In the lab, Ba2SiO4 (Pnma) shows a density of 5.48 g/cm³ (Eu2+-activated phosphor). Calculations on β-K2SO4-type barium orthosilicate with DFT-r2SCAN yield a crystal density of 5.44 g/cc, a formation energy with respect to competing phases of -76 meV atom⁻¹ and a cohesion energy of 6.14 eV per atom.

Calculations on CuTi10N8 (P1, triclinic) with DFT-r2SCAN yield a crystal density of 5.44 g/cc, a cohesion energy of 6.25 eV per atom and a total DOS at the Fermi energy of 0.424 per eV per atom.

As measured, SbBr3 (phase not stated) has a density of 4.35 g/cm³ (298 K) and a cohesive energy of 2.25 eV per atom (heats of formation). Calculations on antimony tribromide (R-3, rhombohedral) with r²SCAN+rVV10 yield a crystal density of 4.26 g/cc, a formation energy with respect to competing phases of 19 meV atom⁻¹ and a cohesion energy of 2.46 eV per atom.

With DFT-r2SCAN, we obtain for LuNi (Pm-3m, cubic) a crystal density of 11.00 g/cc, a formation energy with respect to competing phases of 37 meV atom⁻¹, a cohesion energy of 4.87 eV per atom and a total DOS at the Fermi energy of 0.61 per eV per atom.